Computed values

1. tetragonal MgV₂O₄ (I4₁/a), (101) surface, terminated by a half layer of V over Mg, from the bulk band edges: r2SCAN+U E_vac − E_CBM 2.04 eV
2. GaP2O6F (C2/c), (110) surface, ending in O over PO: DFT (r2SCAN) specific surface energy 0.56 J/m²